We ran DFT (r2SCAN) on Hg3Sr (space group P63/mmc) and found that its formation energy is -0.47 eV per atom.
We ran r2SCAN+rVV10 on SnNdCsS4 (space group P21/m) and found that its formation energy is -1.46 eV per atom.
We ran r2SCAN+U on HfMnSb2O8 (space group Cmmm) and found that its formation energy is -2.29 eV per atom.
When Zn3Pt4La2Ge (space group P-4m2) is calculated with DFT (r2SCAN), the formation energy is -0.91 eV per atom.
When Fe8La21C12Sb7 (space group Fm-3m) is calculated with DFT (r2SCAN), the formation energy is -0.58 eV per atom.
We ran r2SCAN+rVV10 on GaCuBr4 (space group P-42c) and found that its formation energy is -0.75 eV per atom.
We ran DFT (r2SCAN) on YScB4 (space group P6/mmm) and found that its formation energy is -0.75 eV per atom.
We ran r2SCAN+rVV10 on ScCuBaTe2S (space group Cmcm) and found that its formation energy is -1.53 eV per atom.
We ran r2SCAN+rVV10 on Tl3RbBr8 (space group C2/m) and found that its formation energy is -0.86 eV per atom.
We ran DFT (r2SCAN) on CoPd4Al5 (space group P4/mmm) and found that its formation energy is -0.81 eV per atom.
When Mg3ZrPt4 (space group P4/mmm) is calculated with DFT (r2SCAN), the formation energy is -0.94 eV per atom.
When NbTi3Ge2C2 (space group P3m1) is calculated with DFT (r2SCAN), the formation energy is -0.82 eV per atom.
We ran r2SCAN+rVV10 on AlMgAg2Te4 (space group I-4) and found that its formation energy is -0.40 eV per atom.
When RhZnSr2O5 (space group Cmc21) is calculated with DFT (r2SCAN), the formation energy is -2.03 eV per atom.
We ran DFT (r2SCAN) on Ru6NbTi5 (space group Immm) and found that its formation energy is -0.75 eV per atom.
We ran DFT (r2SCAN) on AlGaRhNi (space group Pmmm) and found that its formation energy is -0.68 eV per atom.